Calculated properties

An In atom (bonded to 6 O; 2.75 Å from the defect) at interstitial H (charge +1; as a hydroxyl; nearest metals Zn at 2.6 Å, Ga at 2.6 Å, Zn at 2.7 Å, In at 2.8 Å and In at 3.2 Å) in InGaZnO4 (amorphous, quench rate = 3 K/ps) was studied in r2SCAN (remark: such values missed their lab check, which had only other elements; a learned potential made the glass; includes a lasting rearrangement of the glass), where its C_Q(¹¹⁵In) equals 208 MHz and its electric-field-gradient (EFG) asymmetry η equals 0.30.